Simulation summary

At the r2SCAN+rVV10 level, one Nb atom on free-standing monolayer 1H-WS2 with O in place of one S of the upper face (where it lands from below) shows a Bader effective charge of Nb, positive for electron loss of 0.99 e, a Hirshfeld magnetic moment of Nb of 2.91 μB, a total spin moment M_tot of 5 μB, a shortest Nb–S interatomic distance of 2.40 Å and a shortest Nb–W interatomic distance of 2.99 Å.